DFT results

At the LDA on r2SCAN+rVV10 geometries level, a free-standing (111) slab of nonpolar orthorhombic (Pbcn) HfO2 with 5 cation layers (indexed on a 4.9 × 5.7 × 5.2 Å cell, with 1 HF taken up on each face per 48 Å² cell) (remark: not checked against measurements; it may have no barrier to the lower form; only metastable) shows a surface energy (mean of both faces, relative to the crystal and free HF at 0 K) of 0.66 J/m² and an energy relative to the bulk monoclinic (P21/c) phase and free HF at 0 K of 381.7 meV per cation.
At the HSE06 level, S_O-Va_Si in alpha-quartz SiO2 (charge -1, spin 1/2, about C1 symmetry, nucleus: O with 1 S at 1.63 Å and 1 Si at 1.65 Å, 1.63 Å from the atom with the most spin) (remark: this charge is never the stable one) shows a net p spin on the atom (in its PAW sphere) of 0.049 electrons.